Simulation summary

ZnCoAs2O7 [P2_1/c] was studied in r2SCAN+U, where its number of 4p electrons per arsenic atom in filled states equals 1.2, its As 4p-band center vs. VBM (occupied states) equals -5.67 eV, its number of 2p electrons per oxygen atom in filled states equals 5.1 and its O 2p-band center vs. VBM (occupied states) equals -3.36 eV.
Within r2SCAN, La6OsO12 [R-3] is found to have a number of 5d electrons per lanthanum atom in filled states of 1.1, a La 5d-band center vs. VBM (occupied states) of -2.98 eV, a number of 4f electrons per lanthanum atom in filled states of 0.2, a La 4f-band center vs. VBM (occupied states) of -2.04 eV, a number of 5d electrons per osmium atom in filled states of 5.0 and an Os 5d-band center vs. VBM (occupied states) of -4.95 eV.
Sc4Pd2CuAg [R-3m] was studied in r2SCAN, where its number of 4d electrons per silver atom in filled states equals 9.7 and its barycentre of the filled part of the Ag 4d band referenced to the Fermi energy equals -5.63 eV.
Sr2Pd6BP [R-3m] was studied in r2SCAN, where its number of 4d electrons per palladium atom in filled states equals 9.4, its barycentre of the filled part of the Pd 4d band referenced to the Fermi energy equals -3.15 eV, its number of 2p electrons per boron atom in filled states equals 2.6, its barycentre of the filled part of the B 2p band referenced to the Fermi energy equals -4.04 eV, its number of 3p electrons per phosphorus atom in filled states equals 3.9 and its barycentre of the filled part of the P 3p band referenced to the Fermi energy equals -4.06 eV.
Within r2SCAN, La4InSnO [Cmcm] is found to have a number of 5p electrons per indium atom in filled states of 2.3, a barycentre of the filled part of the In 5p band referenced to the Fermi energy of -1.17 eV, a number of 5s electrons per tin atom in filled states of 1.4, a barycentre of the filled part of the Sn 5s band referenced to the Fermi energy of -7.02 eV, a number of 5p electrons per tin atom in filled states of 3.1 and a barycentre of the filled part of the Sn 5p band referenced to the Fermi energy of -1.64 eV.
Within r2SCAN, Sc8As3Se4S [R-3m] is found to have a number of 3d electrons per scandium atom in filled states of 1.9, a barycentre of the filled part of the Sc 3d band referenced to the Fermi energy of -3.30 eV, a number of 4s electrons per arsenic atom in filled states of 1.6, a barycentre of the filled part of the As 4s band referenced to the Fermi energy of -11.78 eV, a number of 4p electrons per arsenic atom in filled states of 4.1 and a barycentre of the filled part of the As 4p band referenced to the Fermi energy of -3.60 eV.
RbKHg2Cl6 [C2/c] was studied in r2SCAN+rVV10, where its number of 4p electrons per rubidium atom in filled states equals 6.0, its Rb 4p-band center vs. VBM (occupied states) equals -8.45 eV, its number of 3p electrons per potassium atom in filled states equals 6.0, its K 3p-band center vs. VBM (occupied states) equals -11.25 eV, its number of 5d electrons per mercury atom in filled states equals 9.9 and its Hg 5d-band center vs. VBM (occupied states) equals -5.09 eV.
Within r2SCAN+rVV10, C12H15N5O3 [P-1] is found to have a number of 2p electrons per nitrogen atom in filled states of 3.4 and a N 2p-band center vs. VBM (occupied states) of -4.76 eV.
Within r2SCAN, Ac2Hg3O6 [C2/m] is found to have a number of 2p electrons per oxygen atom in filled states of 4.9 and an O 2p-band center vs. VBM (occupied states) of -1.58 eV.
Y2ZnSe4 spinel was studied in r2SCAN+rVV10, where its number of 4d electrons per yttrium atom in filled states equals 1.8, its number of 3d electrons per zinc atom in filled states equals 10, its Zn 3d-band center vs. VBM (occupied states) equals -6.50 eV, its number of 4p electrons per selenium atom in filled states equals 4.8 and its Se 4p-band center vs. VBM (occupied states) equals -1.94 eV.
Within r2SCAN, CoNi14Cu [Amm2] is found to have a number of 3d electrons per cobalt atom in filled states of 7.7, a barycentre of the filled part of the Co 3d band referenced to the Fermi energy of -3.02 eV, a number of 3d electrons per nickel atom in filled states of 8.8, a barycentre of the filled part of the Ni 3d band referenced to the Fermi energy of -2.33 eV, a number of 3d electrons per copper atom in filled states of 9.7 and a barycentre of the filled part of the Cu 3d band referenced to the Fermi energy of -3.21 eV.
RbSmP4O12 [C2/c] was studied in r2SCAN, where its number of 2p electrons per oxygen atom in filled states equals 5.0 and its O 2p-band center vs. VBM (occupied states) equals -2.79 eV.